Simulation summary

Q: What does HSE06-D3(BJ)//r2SCAN+rVV10 give for the reaction O-H* + O-AlMe(OiPr)* → (O)2Al(OiPr)* + CH4 (later ligand exchange; following O-H* + AlMe2(OiPr) → O-AlMe(OiPr)* + CH4; the grafted Al is bonded to one O and one OH of the surface) on α-cristobalite SiO2(101) slab with 4.9 single Si–OH groups per square nanometer of surface (A_cell = 1.63 nm²) (remark: r2SCAN+rVV10 missed its lab check on barriers)?
A: The activation energy is 0.84 eV and the ΔE‡_rev (adsorbed products → TS) is 1.48 eV.

Task: estimate the ωB97M-V//r2SCAN+rVV10 result for the reaction GeH3SiH3(g) + H* → SiH3* + GeH4(g) (exchange with a surface group; the two bonds swap partners) at a surface Ge atom on Ge(110):H (in-plane supercell area 1.36 nm²) (remark: not checked against measurements).
Answer: Ea (relative to the adsorbed state) 2.63 eV, transition-state energy relative to the separated reactants 2.34 eV, ΔE‡_rev (adsorbed products) 2.79 eV and overall energy barrier including desorption (largest rise from any state to a later one) 2.63 eV